GGA-PBEsol gives the cubic ZnPt(001) surface (P213) (9.7 Å film) an electronic DOS in a window of about ±0.2 eV centered on the Fermi energy of 0.378 states/eV per atom.

GGA-PBEsol predicts that the neutral W vacancy (next to 6 Si, 4 Ti and 2 W) in orthorhombic TiW2NbSi4 (Pmm2) (32-atom cell) has an electronic DOS in a window of about ±0.4 eV centered on the Fermi energy of 0.521 states/eV per atom.

GGA-PBE predicts that a Te atom occupying a Cl lattice site in novgorodovaite (CaCH2O3Cl) (1 in 4) has a net spin magnetic moment per cell of 1 μ_B and a maximum atom-resolved spin moment of 0.429 μ_B.

WC gives the (100) surface of TiCrO4 (Pmn21) (8.7 Å film) an electron affinity (EA) of 5.2 eV.

WC predicts that the tetragonal ordered Ge0.5SiSn0.5C(100) surface (I-4m2) (6.9 Å film) has a vacuum work function of 4.5 eV.

GGA-PBE predicts that tetragonal ordered Sc0.6In0.4N (I4/mmm) has a volume of 12 Å³ per atom.

GGA-PBEsol predicts that a neutral O vacancy (next to 3 Mg and 1 Zn) in MgZnO2 (P3m1) (36-atom cell) has an average outward breathing displacement of the defect's nearest neighbours of -0.065 Å and a maximum change in position of a host atom of 0.304 Å.

r²SCAN+rVV10 predicts that the (001) surface of NaLaO2 (I41/amd) (14.2 Å film) has an electron affinity (EA) of 0.9 eV.

GGA-PBE gives the hexagonal ordered Ta0.5Nb0.5N(11-20) surface (P-6m2) (7.4 Å film) a vacuum work function of 4.0 eV.

r²SCAN gives the tetragonal RuNiAl2(110) surface (P4/mmm) (6.3 Å film) an electronic DOS in a window of about ±0.2 eV centered on the Fermi energy of 0.426 states/eV per atom.

r²SCAN gives the neutral Ge vacancy (site 1 of 8) in monoclinic ordered Si0.5Ge0.5 (Pm) (32-atom cell, Si-rich) (remark: doubtful: it includes the strain energy of another functional's geometry) an energy of formation of 3.2 eV.

PW91 gives tetragonal Li3PS4 (lithium thiophosphate) (I-42m) a calculated band gap Eg of 2.9 eV.